transition-state theory on rev-vdW-DF2//r2SCAN+rVV10 predicts that the reaction C4H7O2* → C4H7O* + O* at a full inhibitor layer of butanoic acid (bound by nPrCOOH → C4H7O2* + ½ H2; 5.6 per nm²) on TiN(100) (clean surface) (lateral cell area: 1.78 nm²) (remark: r2SCAN+rVV10 missed its lab check on layers' densities and losses; with estimated vibrations) has a log10 of the rate constant of the forward reaction in s⁻¹ (250 °C) of -9.3.
transition-state theory on optB88-vdW//r2SCAN+rVV10 gives H2O adsorbed on a full inhibitor layer of butyl(dimethylamino)dimethylsilane (bound by SiMe2(nBu)(NMe2) + H* → SiC6H15* + C2H7N; 2.5 per nm²) on amorphous HfO2 with 6.7 OH per nm² (1.19 nm² cell, gas at 10 Pa) (remark: r2SCAN+rVV10 missed its lab check on layers' densities and losses; one patch of a glass that a learned potential made) a log10 of the equilibrium fractional coverage by the intact molecule, ignoring reactions (250 °C) of -3.3.
transition-state theory on r2SCAN+rVV10 gives the reaction LaCp3 → C15H14La* + H* (by C-H scission; LaCp3 = tris(cyclopentadienyl)lanthanum) at a full inhibitor layer of butanethiol (bound by BuSH → C4H9S* + ½ H2; 6.1 per nm²) on bare W(110) (1.48 nm² cell, gas at 10 Pa) (remark: not checked against measurements; from a constrained structure, not a true saddle; the inhibitors move aside, over an unknown barrier; with estimated vibrations) a Arrhenius activation energy of the reaction from the adsorbed state (250 °C) of 7.09 eV, a log10 of the prefactor of the reaction from the adsorbed state in s⁻¹ (250 °C) of 11.0, a log10 of the rate constant of the reaction from the adsorbed state in s⁻¹ (250 °C) of -57.2 and a log10 of the reaction probability per collision (250 °C) of -69.9.
r2SCAN+rVV10 predicts that the reaction [C7H7N]H* + Ru(EtCp)2 → [C7H7N]Ru(EtCp)* + EtCpH (Ru(EtCp)2 = bis(ethylcyclopentadienyl)ruthenium) at a full inhibitor layer of p-toluidine (bound by toluidine → C7H8N* + ½ H2; 1.9 per nm²) on bare Ru(0001) (1.57 nm² cell) has a reacting H-C distance at the transition state of 1.20 Å, a reacting Ru-N distance at the transition state of 2.02 Å, a reacting N-H distance at the transition state of 1.58 Å, a reacting Ru-C distance at the transition state (shortest of 5) of 2.15 Å and a reacting Ru-C distance at the transition state (longest of 5) of 3.25 Å.